Computed values

We ran harmonic transition-state theory on r2SCAN+rVV10//rev-vdW-DF2 on BH₃(ads) → BH₂(ads) + H(ads) on acetylacetonate-covered Rh(111) (1.3 ligands/nm²) (1.57 nm² cell, acac: acetylacetonate) (remark: the same calculation in rev-vdW-DF2 missed its lab check on clean surfaces' barriers; any barrier to entering the layer is left out; the slab's lower magnetic state isn't used) and found that its log10 of the reaction probability per collision from the gas (300 °C, if the layer doesn't block it) is 0.0.